First-principles data

## HfO4Zr [Cmmm], Zr-site Ce (Ce_Zr), Δμi = 0 for all elements, relative to the elemental phases
HSE06 results
remark: a hybrid suits this metal reservoir poorly; not checked against measurements
formation energy (EF = Eg/2): 0.37 eV
favored charge state for the Fermi level at the gap center: 0.00 e
formation energy (charge 0, Fermi level at VBM): 0.37 eV
formation energy (charge -1, Fermi level at VBM): 3.76 eV

## O4SnZn2 [P4_122], Zn-site Mo (Mo_Zn), 4a site, 6-fold coordinated by O, average neighbour distance 2.13 Å, with elemental reservoirs
r2SCAN with HSE06 band edges results
remark: a lower state may be missing; not checked against measurements
formation energy (EF = Eg/2): -1.27 eV
favored charge state for the Fermi level at the gap center: 2 e

## CN4Si2 [Aea2], Si-site Er (Er_Si), Δμi = 0 for all elements, relative to the elemental phases
HSE06 results
remark: the guest's 4f shell is frozen; not checked against measurements
formation energy (EF = Eg/2): 0.27 eV
favored charge state for the Fermi level at the gap center: -1 e
formation energy (charge +3, Fermi level at VBM): 0.23 eV
formation energy (charge -1, Fermi level at VBM): 3.17 eV

## Aurivillius-phase Bi2O9SrTa2 [Cmc2_1], Ta-site Sn (Sn_Ta), Δμi = 0 for all elements, relative to the elemental phases
rev-vdW-DF2 with HSE06 band edges results
remark: not checked against measurements
formation energy (EF = Eg/2): 5.52 eV
favored charge state for the Fermi level at the gap center: -1 e

## HfO2 [P4_2/nmc], Hf-site Sr (Sr_Hf), Δμi = 0 for all elements, relative to the elemental phases
r2SCAN with HSE06 band edges results
remark: not checked against measurements
formation energy (EF = Eg/2): 3.35 eV
favored charge state for the Fermi level at the gap center: -2 e

## As2Se3 [C2/m], As-site Ca (Ca_As), 4i Wyckoff site, 6 Se neighbours, mean distance 2.68 Å, chemical potentials set to the elemental phases
r2SCAN+rVV10 with HSE06 band edges results
remark: not checked against measurements
formation energy (EF = Eg/2): -3.83 eV
favored charge state for the Fermi level at the gap center: -1 e

## Pb2ZrTiO6 [R3m], Sr on Pb's site, on the 3a site with 9 O neighbours at a mean 2.77 Å, with the pure elements as reservoirs
rev-vdW-DF2 with HSE06 band edges results
remark: a lower state may be missing; not checked against measurements
formation energy (EF = Eg/2): -4.23 eV
favored charge state for the Fermi level at the gap center: 0.00 e

## Ga3AlP4 [P-43m], Ge on Ga's site, an ordered alloy, with the pure elements as reservoirs
r2SCAN with HSE06 band edges results
remark: not checked against measurements
formation energy (EF = Eg/2): 1.23 eV
favored charge state for the Fermi level at the gap center: 1 e

## rhombohedral Bi2Te3, Bi-site Mo (Mo_Bi), Δμi = 0 for all elements, relative to the elemental phases
rev-vdW-DF2 with HSE06 band edges results
remark: not checked against measurements
formation energy (EF = Eg/2): 1.59 eV
favored charge state for the Fermi level at the gap center: 0.00 e

## 1T-HfS2, Hf-site Pb (Pb_Hf), Δμi = 0 for all elements, relative to the elemental phases
rev-vdW-DF2 with HSE06 band edges results
remark: not checked against measurements
formation energy (EF = Eg/2): 5.03 eV
favored charge state for the Fermi level at the gap center: -2 e

## Al4Sb3As [P-43m], interstitial F, an ordered alloy, with the pure elements as reservoirs
r2SCAN+rVV10 with HSE06 band edges results
remark: a lower state may be missing; not checked against measurements
formation energy (EF = Eg/2): -3.40 eV
favored charge state for the Fermi level at the gap center: -1 e

## α-As2Te3 [C2/m], As-site Ca (Ca_As), 4i Wyckoff site, 3 Te neighbours, mean distance 2.67 Å, chemical potentials set to the elemental phases
rev-vdW-DF2 with HSE06 band edges results
remark: not checked against measurements
formation energy (EF = Eg/2): -2.65 eV
favored charge state for the Fermi level at the gap center: -1 e

## Al7BN8 [Cm], Al-site Au (Au_Al), ordered alloy, 4b site with 4 N nearest neighbors at an average distance of 1.90 Å, chemical potentials set to those of the pure elements
HSE06 results
remark: not checked against measurements
formation energy (EF = Eg/2): 7.18 eV
favored charge state for the Fermi level at the gap center: -2 e
formation energy (charge +2, Fermi level at VBM): 5.93 eV
formation energy (charge +1, Fermi level at VBM): 6.14 eV
formation energy (charge 0, Fermi level at VBM): 7.52 eV
formation energy (charge -1, Fermi level at VBM): 9.85 eV

## Al2MgO4 spinel [Fd-3m], Mg-site Sc (Sc_Mg), Δμi = 0 for all elements, relative to the elemental phases
rev-vdW-DF2 with HSE06 band edges results
remark: not checked against measurements
formation energy (EF = Eg/2): -1.18 eV
favored charge state for the Fermi level at the gap center: 1 e

## wurtzite InN, N-site Br (Br_N), Δμi = 0 for all elements, relative to the elemental phases
r2SCAN with HSE06 band edges results
remark: an unsure finite-size correction; not converged with the cell's size; not checked against measurements
formation energy (EF = Eg/2): -1.42 eV
favored charge state for the Fermi level at the gap center: 2 e

## AlInP2 [P-4m2], In-site C (C_In), Δμi = 0 for all elements, relative to the elemental phases
rev-vdW-DF2 with HSE06 band edges results
remark: not checked against measurements
formation energy (EF = Eg/2): 4.01 eV
favored charge state for the Fermi level at the gap center: 1 e

## stibnite (S3Sb2), S-site P (P_S), Wyckoff position 4c, 3-fold coordinated by Sb, mean distance 2.72 Å, elemental reservoirs
HSE06 results
remark: not checked against measurements
formation energy (EF = Eg/2): 1.13 eV
favored charge state for the Fermi level at the gap center: -1 e
formation energy (charge -1, Fermi level at VBM): 2.05 eV

## luzonite Ga3AlAs4 [P-43m], P on Ga's site, an ordered alloy, with the pure elements as reservoirs
HSE06 results
remark: not checked against measurements
formation energy (EF = Eg/2): 2.76 eV
favored charge state for the Fermi level at the gap center: 1 e
formation energy (charge +2, Fermi level at VBM): 1.18 eV
formation energy (charge +1, Fermi level at VBM): 1.93 eV
formation energy (charge 0, Fermi level at VBM): 3.00 eV
formation energy (charge -1, Fermi level at VBM): 4.57 eV

## rhombohedral BaTiO3 [R3m], Ru on Ba's site, with the pure elements as reservoirs
rev-vdW-DF2 with HSE06 band edges results
remark: not checked against measurements
formation energy (EF = Eg/2): 7.83 eV
favored charge state for the Fermi level at the gap center: 1 e

## Al2SbAs [P-4m2], Ca on Al's site, an ordered alloy, with the pure elements as reservoirs
r2SCAN+rVV10 with HSE06 band edges results
remark: not checked against measurements
formation energy (EF = Eg/2): 0.12 eV
favored charge state for the Fermi level at the gap center: -1 e

## zinc-blende CdTe [F-43m], P on Te's site, with the pure elements as reservoirs
rev-vdW-DF2 with HSE06 band edges results
remark: not checked against measurements
formation energy (EF = Eg/2): 1.06 eV
favored charge state for the Fermi level at the gap center: -1 e

## GaAl7N8 [Cm], Ce on Ga's site, an ordered alloy, with the pure elements as reservoirs
HSE06 results
remark: a hybrid suits this metal reservoir poorly; not checked against measurements
formation energy (EF = Eg/2): 0.39 eV
favored charge state for the Fermi level at the gap center: 0.00 e
formation energy (charge +1, Fermi level at VBM): -2.13 eV
formation energy (charge 0, Fermi level at VBM): 0.39 eV

## MgZn7Se8 [F-43m], interstitial Si, an ordered alloy, with the pure elements as reservoirs
HSE06 results
remark: a lower state may be missing; not checked against measurements
formation energy (EF = Eg/2): 3.66 eV
favored charge state for the Fermi level at the gap center: 2 e
formation energy (charge +2, Fermi level at VBM): 1.16 eV
formation energy (charge 0, Fermi level at VBM): 4.26 eV

## InAl3As4 [P-43m], Hf on Al's site, an ordered alloy, with the pure elements as reservoirs
HSE06 results
remark: a hybrid suits this metal reservoir poorly; not checked against measurements
formation energy (EF = Eg/2): 0.84 eV
favored charge state for the Fermi level at the gap center: 1 e
formation energy (charge +1, Fermi level at VBM): -0.24 eV
formation energy (charge 0, Fermi level at VBM): 1.40 eV

## Zn4SeS3 [P-43m], interstitial Ti, an ordered alloy, with the pure elements as reservoirs
rev-vdW-DF2 with HSE06 band edges results
remark: a lower state may be missing; not checked against measurements
formation energy (EF = Eg/2): 1.63 eV
favored charge state for the Fermi level at the gap center: 2 e

## MgSe2Zn [P-4m2], Zn-site Sb (Sb_Zn), atomically ordered alloy, each species in equilibrium with its pure elemental phase
r2SCAN+rVV10 with HSE06 band edges results
remark: not checked against measurements
formation energy (EF = Eg/2): 2.51 eV
favored charge state for the Fermi level at the gap center: 1 e

## rhombohedral AlLaO3, La-site Sr (Sr_La), Δμi = 0 for all elements, relative to the elemental phases
HSE06 results
remark: a lower state may be missing; a hybrid suits this metal reservoir poorly; not checked against measurements
formation energy (EF = Eg/2): 1.97 eV
favored charge state for the Fermi level at the gap center: -1 e
formation energy (charge -1, Fermi level at VBM): 4.71 eV

## ferroelectric LiO3Ta [R3c], Ta-site Ba (Ba_Ta), Δμi = 0 for all elements, relative to the elemental phases
HSE06 results
remark: a hybrid suits this metal reservoir poorly; not checked against measurements
formation energy (EF = Eg/2): 7.57 eV
favored charge state for the Fermi level at the gap center: -3 e
formation energy (charge +3, Fermi level at VBM): 4.63 eV
formation energy (charge +1, Fermi level at VBM): 7.84 eV
formation energy (charge -1, Fermi level at VBM): 11.21 eV
formation energy (charge -3, Fermi level at VBM): 15.71 eV

## Al3GaP4 [P-43m], Ga-site Sc (Sc_Ga), atomically ordered alloy, each species in equilibrium with its pure elemental phase
r2SCAN with HSE06 band edges results
remark: not checked against measurements
formation energy (EF = Eg/2): -0.73 eV
favored charge state for the Fermi level at the gap center: 0.00 e

## zircon-type HfO4Si, Hf-site W (W_Hf), Δμi = 0 for all elements, relative to the elemental phases
rev-vdW-DF2 with HSE06 band edges results
remark: not checked against measurements
formation energy (EF = Eg/2): 6.67 eV
favored charge state for the Fermi level at the gap center: 1 e

## Al3N4Y [Cm], Y-site Sc (Sc_Y), atomically ordered alloy, each species in equilibrium with its pure elemental phase
HSE06 results
remark: a hybrid suits this metal reservoir poorly; not checked against measurements
formation energy (EF = Eg/2): -1.40 eV
favored charge state for the Fermi level at the gap center: 0.00 e
formation energy (charge 0, Fermi level at VBM): -1.40 eV

## AlGaSb2 [P-4m2], B interstitial (B_i), atomically ordered alloy, each species in equilibrium with its pure elemental phase
HSE06 results
remark: a lower state may be missing; the guest may have taken a host atom's site; not checked against measurements
formation energy (EF = Eg/2): 3.62 eV
favored charge state for the Fermi level at the gap center: 1 e
formation energy (charge +1, Fermi level at VBM): 3.07 eV